GGA-PBE run on orthorhombic Co5 Fe6 Ni1 [Pmmm, No. 47], v(Co)^{×} center (site 1 of 3), 24-atom cell finished: mean outward shift of the defect site's first shell of neighbours = -0.099 Å, largest shift of a host atom = 0.107 Å
GGA-PBE run on monoclinic Ge6 Si1 [C2/m, No. 12], v(Ge)^{×} center (site 6 of 6), 56-atom cell finished: mean outward shift of the defect site's first shell of neighbours = -0.291 Å, largest shift of a host atom = 0.325 Å
r²SCAN run on In2Ga2AsSb3 [P1], neutral Sb vacancy (site 3 of 3), 32-atom cell finished: mean outward shift of the defect site's first shell of neighbours = -0.328 Å, largest shift of a host atom = 1.121 Å
PBE+D3(BJ) run on trigonal Ga1 In3 Se4 [P3m1, No. 156], v(In)^{×} center (site 3 of 3), 32-atom cell finished: mean outward shift of the defect site's first shell of neighbours = -0.761 Å, largest shift of a host atom = 1.347 Å
rev-vdW-DF2 run on rhombohedral Bi1 Ge1 Sb1 Se4 [R3m, No. 160], v(Se)^{×} center (next to 3 Sb), 28-atom cell finished: mean outward shift of the defect site's first shell of neighbours = -0.096 Å, largest shift of a host atom = 0.131 Å
GGA-PBE run on cubic Be1 Co1 [Pm-3m, No. 221], Co(Be)^{×} center, 32-atom cell finished: mean outward shift of the defect site's first shell of neighbours = 0.046 Å, largest shift of a host atom = 0.046 Å
GGA-PBEsol run on zinc blende CdTe, Te(Cd)^{×} center, 32-atom cell finished: mean outward shift of the defect site's first shell of neighbours = 0.170 Å, largest shift of a host atom = 0.290 Å
GGA-PBEsol run on monoclinic Br1 Cl5 Na6 [C2/m, No. 12], v(Cl)^{×} center (site 1 of 3), 36-atom cell finished: mean outward shift of the defect site's first shell of neighbours = 0.006 Å, largest shift of a host atom = 0.027 Å
GGA-PBEsol run on monoclinic Ge1 Si3 Ti4 [P2/m, No. 10], Ti(Si)^{×} center (site 2 of 3), 32-atom cell finished: mean outward shift of the defect site's first shell of neighbours = -0.003 Å, largest shift of a host atom = 0.167 Å
GGA-PBEsol run on 2H-LiNbS2, v(S)^{×} center, 32-atom cell finished: mean outward shift of the defect site's first shell of neighbours = -0.008 Å, largest shift of a host atom = 0.029 Å
GGA-PBEsol run on spinel CdGa2O4 [Fd-3m], neutral Ga-on-Cd antisite, 28-atom cell finished: mean outward shift of the defect site's first shell of neighbours = -0.201 Å, largest shift of a host atom = 0.204 Å
GGA-PBEsol run on trigonal Al1 In1 N6 Y4 [P3m1, No. 156], v(N)^{×} center (site 4 of 6), 36-atom cell finished: mean outward shift of the defect site's first shell of neighbours = 0.128 Å, largest shift of a host atom = 0.199 Å
GGA-PBE run on tetragonal Al1 Rh1 Ru1 [I4mm, No. 107], Rh(Ru)^{×} center, 27-atom cell finished: mean outward shift of the defect site's first shell of neighbours = 0.022 Å, largest shift of a host atom = 0.058 Å
GGA-PBE run on alpha-quartz SiO2 [P3121], neutral Si vacancy, 27-atom cell finished: mean outward shift of the defect site's first shell of neighbours = -0.083 Å, largest shift of a host atom = 0.461 Å
GGA-PBEsol run on cubic K2SiF6 [Fm-3m], neutral F vacancy, 36-atom cell finished: mean outward shift of the defect site's first shell of neighbours = -0.059 Å, largest shift of a host atom = 0.060 Å
GGA-PBE run on monoclinic Al2 As3 In3 Sb2 [Cm, No. 8], v(Al)^{×} center (next to 3 As and 1 Sb), 30-atom cell finished: mean outward shift of the defect site's first shell of neighbours = -0.017 Å, largest shift of a host atom = 0.398 Å
GGA-PBEsol run on orthorhombic Br1 Cs1 F4 [Immm, No. 71], v(Br)^{×} center (site 1 of 2), 24-atom cell finished: mean outward shift of the defect site's first shell of neighbours = -0.013 Å, largest shift of a host atom = 0.490 Å
PBE+D3(BJ) run on monoclinic S3 Sb2 [C2/m, No. 12], v(S)^{×} center (2-fold site), 30-atom cell finished: mean outward shift of the defect site's first shell of neighbours = -0.113 Å, largest shift of a host atom = 0.151 Å
GGA-PBE run on post-perovskite CaPtO3, v(Pt)^{×} center, 30-atom cell finished: mean outward shift of the defect site's first shell of neighbours = 0.171 Å, largest shift of a host atom = 0.567 Å
DFT-LDA run on beta-Si3N4, v(N)^{×} center (site 2 of 2), 28-atom cell finished: mean outward shift of the defect site's first shell of neighbours = -0.105 Å, largest shift of a host atom = 0.214 Å
GGA-PBEsol run on cubic ZnSe, v(Se)^{×} center, 32-atom cell finished: mean outward shift of the defect site's first shell of neighbours = -0.176 Å, largest shift of a host atom = 0.729 Å
GGA-PBEsol run on hexagonal Al9 Au1 Ca1 Co1 [P-6m2, No. 187], v(Al)^{×} center (2-fold site), 24-atom cell finished: mean outward shift of the defect site's first shell of neighbours = -0.061 Å, largest shift of a host atom = 0.154 Å
GGA-PBEsol run on trigonal Mn3 Ni2 Pt1 Sb3 [P3m1, No. 156], v(Sb)^{×} center (next to 6 Mn, 1 Ni and 3 Pt), 36-atom cell finished: mean outward shift of the defect site's first shell of neighbours = -0.032 Å, largest shift of a host atom = 0.068 Å
PBE+D3(BJ) run on rhombohedral S1 Sb2 Se1 Te1 [R3m, No. 160], Te(S)^{×} center, 35-atom cell finished: mean outward shift of the defect site's first shell of neighbours = 0.147 Å, largest shift of a host atom = 0.160 Å